DFT results

crystal	case	theory	remark	result
amorphous Ga-Zn-O with Ga:Zn = 1:1	O atom (bonded to 1 Ga and 3 Zn; 2.28 Å from the defect) at interstitial H (charge -1; as H on metal; nearest metals Ga at 1.5 Å, Zn at 2.1 Å, Ga at 2.7 Å, Zn at 2.9 Å and Ga at 3.1 Å)	r²SCAN	such values missed their lab check; a learned potential made the glass; usually not the lowest form at this charge; includes a lasting rearrangement of the glass; the sign means little, as η is near 1	quadrupole coupling C_Q of ¹⁷O 2.25 MHz; field-gradient asymmetry η 0.90
amorphous In-Ga-O with In:Ga = 1:1	O atom (bonded to 3 In and 1 Ga; 3.53 Å from the defect) at interstitial H (charge +1; as a hydroxyl; nearest metals In at 2.4 Å, Ga at 2.4 Å, Ga at 2.5 Å, In at 2.6 Å and In at 3.8 Å)	HSE06 on r2SCAN geometries	such values missed their lab check; a learned potential made the glass	quadrupole coupling C_Q of ¹⁷O 2.91 MHz
amorphous In-Ga-Zn oxide (In:Ga:Zn = 3:2:1)	O atom (bonded to 2 In and 1 Ga; 3.97 Å from the defect) at interstitial H (charge +1; as a hydroxyl; nearest metals Ga at 2.2 Å, Ga at 2.4 Å, Zn at 2.5 Å, In at 3.0 Å and In at 3.0 Å)	r²SCAN	such values missed their lab check; a learned potential made the glass	quadrupole coupling C_Q of ¹⁷O 5.13 MHz; field-gradient asymmetry η 0.37
amorphous Ga-Zn-O with Ga:Zn = 1:5	O atom (bonded to 2 Ga and 1 Zn; 2.56 Å from the defect) at an O vacancy (charge 0; the missing O was bonded to 1 Ga and 3 Zn; nearest metals Ga at 1.6 Å, Zn at 1.7 Å, Zn at 2.6 Å, Zn at 2.8 Å and Ga at 3.2 Å)	r²SCAN	such values missed their lab check; a learned potential made the glass	quadrupole coupling C_Q of ¹⁷O 4.51 MHz; field-gradient asymmetry η 0.72
amorphous InGaZnO4 (cooled at 3 K/ps)	O atom (bonded to 3 In at 2.06 to 2.13 Å), defect-free, quenched sample 6	r²SCAN	such values missed their lab check; a learned potential made the glass	quadrupole coupling C_Q of ¹⁷O 4.56 MHz; field-gradient asymmetry η 0.51
a-Ga2O3	O atom (bonded to 3 Ga; 3.92 Å from the defect) at an O vacancy holding two H (charge +2; as one H on metal and a hydroxyl; the missing O was bonded to 3 Ga; nearest metals Ga at 1.8 Å, Ga at 1.9 Å, Ga at 2.3 Å, Ga at 3.0 Å and Ga at 3.7 Å)	r²SCAN	such values missed their lab check; a learned potential made the glass	quadrupole coupling C_Q of ¹⁷O 7.10 MHz; field-gradient asymmetry η 0.58
amorphous In-Zn-O with In:Zn = 2:1	O atom (bonded to 2 In and 1 Zn at 2.02 to 2.29 Å), defect-free, quenched sample 8	r²SCAN	such values missed their lab check; a learned potential made the glass	quadrupole coupling C_Q of ¹⁷O 4.61 MHz; field-gradient asymmetry η 0.15
amorphous In-Ga-O with In:Ga = 1:2	O atom (bonded to 1 In and 2 Ga at 1.85 to 2.14 Å), defect-free, quenched sample 3	HSE06 on r2SCAN geometries	such values missed their lab check; a learned potential made the glass	quadrupole coupling C_Q of ¹⁷O 4.50 MHz
In-Ga-Zn oxide (amorphous, 1:3:6 metal atomic ratio)	O atom (bonded to 2 Ga and 2 Zn; 3.50 Å from the defect) at an O vacancy with one H 2.9 Å away (charge -1; as H on metal; the missing O was bonded to 1 Ga and 3 Zn; the metals nearest to the vacant site are Zn at 1.7 Å, Ga at 1.7 Å, Zn at 1.7 Å, Zn at 2.6 Å and Zn at 2.9 Å)	r²SCAN	such values missed their lab check; a learned potential made the glass; metals trap two of the electrons, and in HSE06 such forms are almost never as stable as charge +1	quadrupole coupling C_Q of ¹⁷O 1.84 MHz; field-gradient asymmetry η 0.28
In-Ga-Zn oxide (amorphous, 2:1:2 metal atomic ratio)	O atom (of a hydroxyl; neighbours Zn at 1.97 Å (which has 4 O), In at 2.10 Å (5 O); H at 0.974 Å; 0.97 Å from the defect) at an O vacancy holding two H (charge +2; as one H on metal and a hydroxyl; the missing O was bonded to 3 In and 1 Zn; nearest metals Zn at 1.9 Å, In at 2.1 Å, In at 2.2 Å, Ga at 3.7 Å and In at 3.8 Å)	HSE06 on r2SCAN geometries	such values missed their lab check; a learned potential made the glass; the sign means little, as η is near 1	quadrupole coupling C_Q of ¹⁷O 6.47 MHz; field-gradient asymmetry η 0.92
In-Ga-Zn oxide (amorphous, 3:1:1 metal atomic ratio)	O atom (neighbours Ga at 1.88 Å (which has 3 O), In at 2.07 Å (5 O), In at 2.10 Å (6 O); 2.94 Å from the defect) at an O vacancy (charge 0; the missing O was bonded to 2 In, 1 Ga and 1 Zn; nearest metals Ga at 1.4 Å, In at 2.0 Å, In at 2.2 Å, Zn at 2.6 Å and Ga at 3.2 Å)	HSE06 on r2SCAN geometries	such values missed their lab check; a learned potential made the glass; it may ionize in a larger cell	quadrupole coupling C_Q of ¹⁷O 5.19 MHz; field-gradient asymmetry η 0.10
a-In2O3	O atom (bonded to 4 In; 4.00 Å from the defect) at interstitial H (charge -1; as a hydroxyl; nearest metals In at 2.5 Å, In at 2.7 Å, In at 2.9 Å, In at 2.9 Å and In at 3.1 Å)	r²SCAN	such values missed their lab check; a learned potential made the glass; the structure isn't a minimum in HSE06; it may ionize in a larger cell; metals trap two of the electrons, and in HSE06 such forms are almost never as stable as charge +1	quadrupole coupling C_Q of ¹⁷O 2.27 MHz; field-gradient asymmetry η 0.38
amorphous In-Zn-O with In:Zn = 1:3	O atom (bonded to 1 In and 3 Zn; 2.78 Å from the defect) at an O vacancy (charge 0; the missing O was bonded to 2 In and 1 Zn; nearest metals In at 2.0 Å, In at 2.1 Å, Zn at 2.6 Å, Zn at 2.8 Å and Zn at 3.4 Å)	LAK on r2SCAN geometries	such values missed their lab check; a learned potential made the glass; it may ionize in a larger cell	quadrupole coupling C_Q of ¹⁷O -2.28 MHz
amorphous In-Ga-Zn oxide (In:Ga:Zn = 2:1:3)	O atom (bonded to 1 In, 1 Ga and 1 Zn; 3.99 Å from the defect) at an O vacancy holding two H (charge +2; as one H on metal and a hydroxyl; the missing O was bonded to 3 In and 1 Zn; nearest metals In at 2.0 Å, Zn at 2.3 Å, In at 2.4 Å, In at 2.8 Å and Zn at 2.8 Å)	LAK on r2SCAN geometries	such values missed their lab check; a learned potential made the glass	quadrupole coupling C_Q of ¹⁷O 3.69 MHz
In-Ga-Zn oxide (amorphous, 1:4:1 metal atomic ratio)	O atom (bonded to 1 In and 2 Ga; 2.52 Å from the defect) at an O vacancy holding one H (charge -1; as H on metal; the missing O was bonded to 1 In and 2 Ga; nearest metals In at 1.7 Å, Ga at 1.9 Å, Ga at 1.9 Å, Ga at 3.2 Å and Ga at 3.6 Å)	r²SCAN	such values missed their lab check; a learned potential made the glass; metals trap two of the electrons, and in HSE06 such forms are almost never as stable as charge +1; the sign means little, as η is near 1	quadrupole coupling C_Q of ¹⁷O -4.33 MHz; field-gradient asymmetry η 1
In-Ga-Zn oxide (amorphous, 5:1:6 metal atomic ratio)	O atom (bonded to 4 In and 1 Zn; to 3 In and 1 Zn without the defect; 2.56 Å from the defect) at an O vacancy holding one H (charge +1; as H on metal; the missing O was bonded to 2 In and 2 Zn; nearest metals In at 1.8 Å, In at 2.1 Å, Zn at 2.4 Å, Zn at 2.7 Å and Zn at 2.9 Å)	LAK on r2SCAN geometries	such values missed their lab check; a learned potential made the glass; includes a lasting rearrangement of the glass	quadrupole coupling C_Q of ¹⁷O 1.25 MHz
amorphous Ga-Zn-O with Ga:Zn = 1:2	O atom (bonded to 2 Ga and 2 Zn; 3.79 Å from the defect) at an O vacancy holding one H (charge +1; as H on metal; the missing O was bonded to 4 Zn; nearest metals Zn at 1.7 Å, Zn at 2.0 Å, Zn at 2.2 Å, Zn at 2.7 Å and Zn at 3.2 Å)	LAK on r2SCAN geometries	such values missed their lab check; a learned potential made the glass	quadrupole coupling C_Q of ¹⁷O -3.17 MHz
amorphous In-Ga-Zn oxide (In:Ga:Zn = 5:1:3)	O atom (bonded to 3 In and 1 Ga; 3.03 Å from the defect) at interstitial H (charge +1; as a hydroxyl; nearest metals In at 2.6 Å, In at 2.6 Å, In at 2.7 Å, In at 2.7 Å and In at 2.8 Å)	r²SCAN	such values missed their lab check; a learned potential made the glass; the sign means little, as η is near 1	quadrupole coupling C_Q of ¹⁷O -1.90 MHz; field-gradient asymmetry η 0.93
amorphous In-Ga-O with In:Ga = 2:1	O atom (bonded to 1 In and 2 Ga; 3.01 Å from the defect) at an O vacancy holding one H (charge -1; as H on metal; the missing O was bonded to 3 In and 1 Ga; nearest metals In at 1.9 Å, Ga at 2.1 Å, In at 2.1 Å, In at 2.6 Å and In at 3.3 Å)	LAK on r2SCAN geometries	such values missed their lab check; a learned potential made the glass; the structure isn't a minimum in HSE06; it may ionize in a larger cell; metals trap two of the electrons, and in HSE06 such forms are almost never as stable as charge +1	quadrupole coupling C_Q of ¹⁷O 5.93 MHz
amorphous Ga-Zn oxide (Ga:Zn = 2:1)	O atom (bonded to 2 Ga and 1 Zn; 3.92 Å from the defect) at interstitial H (charge -1; as a hydroxyl; nearest metals Ga at 2.5 Å, Zn at 2.5 Å, Zn at 2.5 Å, Ga at 3.0 Å and Ga at 3.0 Å)	LAK on r2SCAN geometries	such values missed their lab check; a learned potential made the glass; metals trap two of the electrons; includes a lasting rearrangement of the glass	quadrupole coupling C_Q of ¹⁷O 4.93 MHz
In-Ga-Zn oxide (amorphous, 10:1:1 metal atomic ratio)	O atom (bonded to 2 In and 1 Ga; 3.03 Å from the defect) at an O vacancy with one H 3.6 Å away (charge -1; as H on metal; the missing O was bonded to 3 In and 1 Zn; the metals nearest to the vacant site are In at 1.7 Å, In at 2.0 Å, In at 2.3 Å, In at 3.5 Å and In at 3.9 Å)	r²SCAN	such values missed their lab check; a learned potential made the glass; it may ionize in a larger cell; metals trap two of the electrons, and in HSE06 such forms are almost never as stable as charge +1	quadrupole coupling C_Q of ¹⁷O 4.32 MHz; field-gradient asymmetry η 0.43
amorphous In-Zn-O with In:Zn = 5:1	O atom (bonded to 4 In; 2.85 Å from the defect) at an O vacancy holding one H (charge +1; as H on metal; the missing O was bonded to 2 In and 1 Zn; nearest metals Zn at 1.9 Å, In at 2.2 Å, In at 2.6 Å, Zn at 2.7 Å and In at 3.3 Å)	r²SCAN	such values missed their lab check; a learned potential made the glass; includes a lasting rearrangement of the glass	quadrupole coupling C_Q of ¹⁷O 4.07 MHz; field-gradient asymmetry η 0.55
amorphous In-Ga-Zn oxide (In:Ga:Zn = 4:1:1)	O atom (of a hydroxyl; neighbours Ga at 1.94 Å (which has 4 O), In at 2.20 Å (3 O), In at 2.32 Å (6 O); H at 1.019 Å; 1.02 Å from the defect) at interstitial H (charge -1; as a hydroxyl; nearest metals Ga at 2.5 Å, Ga at 2.5 Å, In at 2.6 Å, In at 2.7 Å and In at 2.8 Å)	LAK on r2SCAN geometries	such values missed their lab check; a learned potential made the glass; the structure isn't a minimum in HSE06; metals trap two of the electrons, and in HSE06 such forms are almost never as stable as charge +1; the sign means little, as η is near 1	quadrupole coupling C_Q of ¹⁷O -4.16 MHz; field-gradient asymmetry η 0.85
In-Ga-Zn oxide (amorphous, 1:2:1 metal atomic ratio)	O atom (bonded to 2 In and 2 Ga at 2.00 to 2.30 Å), defect-free, quenched sample 8	r²SCAN	such values missed their lab check; a learned potential made the glass	quadrupole coupling C_Q of ¹⁷O 2.74 MHz; field-gradient asymmetry η 0.26
amorphous In-Zn-O with In:Zn = 1:5	O atom (bonded to 2 In and 2 Zn; 3.66 Å from the defect) at an O vacancy (charge +2; the missing O was bonded to 4 Zn; nearest metals Zn at 1.9 Å, Zn at 2.0 Å, Zn at 2.1 Å, Zn at 2.9 Å and Zn at 3.3 Å)	r²SCAN	such values missed their lab check; a learned potential made the glass	quadrupole coupling C_Q of ¹⁷O -2.26 MHz; field-gradient asymmetry η 0.39
In-Ga-Zn oxide (amorphous, 2:3:1 metal atomic ratio)	O atom (bonded to 2 In and 1 Ga; 1.80 Å from the defect) at interstitial H (charge +1; as a hydroxyl; nearest metals Ga at 2.5 Å, In at 2.7 Å, In at 2.9 Å, Zn at 3.1 Å and Ga at 3.1 Å)	HSE06 on r2SCAN geometries	such values missed their lab check; a learned potential made the glass; the sign means little, as η is near 1	quadrupole coupling C_Q of ¹⁷O 4.10 MHz
In-Ga-Zn oxide (amorphous, 1:1:4 metal atomic ratio)	O atom (bonded to 1 In, 1 Ga and 2 Zn; 3.16 Å from the defect) at an O vacancy with one H 2.1 Å away (charge -1; as H on metal; the missing O was bonded to 1 Ga and 2 Zn; the metals nearest to the vacant site are Ga at 1.5 Å, Zn at 1.6 Å, Zn at 1.9 Å, Ga at 3.3 Å and Zn at 3.4 Å)	r²SCAN	such values missed their lab check; a learned potential made the glass; it may ionize in a larger cell; metals trap two of the electrons, and in HSE06 such forms are almost never as stable as charge +1	quadrupole coupling C_Q of ¹⁷O -2.35 MHz; field-gradient asymmetry η 0.66
amorphous In-Zn-O with In:Zn = 1:2	O atom (bonded to 2 In and 2 Zn; 3.95 Å from the defect) at interstitial H (charge -1; as H on metal; nearest metals Zn at 1.8 Å, In at 1.9 Å, In at 2.3 Å, Zn at 2.8 Å and Zn at 3.2 Å)	HSE06 on r2SCAN geometries	such values missed their lab check; a learned potential made the glass; usually not the lowest form at this charge; includes a lasting rearrangement of the glass; the sign means little, as η is near 1	quadrupole coupling C_Q of ¹⁷O 1.98 MHz
In-Ga-Zn oxide (amorphous, 1:3:2 metal atomic ratio)	O atom (bonded to 1 In, 1 Ga and 1 Zn; 2.98 Å from the defect) at an O vacancy (charge +2; the missing O was bonded to 2 In and 1 Ga; nearest metals In at 2.2 Å, Ga at 2.8 Å, In at 3.0 Å, Zn at 3.2 Å and Ga at 3.3 Å)	HSE06 on r2SCAN geometries	such values missed their lab check; a learned potential made the glass	quadrupole coupling C_Q of ¹⁷O 5.78 MHz
amorphous In-Ga-O with In:Ga = 1:5	O atom (bonded to 3 Ga; 2.70 Å from the defect) at an O vacancy with one H 3.2 Å away (charge -1; as H on metal; the missing O was bonded to 3 Ga; the metals nearest to the vacant site are Ga at 1.6 Å, In at 1.8 Å, Ga at 2.1 Å, Ga at 3.1 Å and Ga at 3.4 Å)	HSE06 on r2SCAN geometries	such values missed their lab check; a learned potential made the glass; metals trap two of the electrons, and in HSE06 such forms are almost never as stable as charge +1	quadrupole coupling C_Q of ¹⁷O 4.69 MHz
amorphous In-Ga oxide (In:Ga = 3:1)	O atom (bonded to 2 In and 1 Ga at 1.90 to 2.10 Å), defect-free, quenched sample 6	r²SCAN	such values missed their lab check; a learned potential made the glass	quadrupole coupling C_Q of ¹⁷O 5.29 MHz; field-gradient asymmetry η 0.38